Computed values

AlB5N3P3 (Cm); DFT-LDA (remark: doubtful: it includes the strain energy of another functional's geometry); ΔH_f -0.5 eV/atom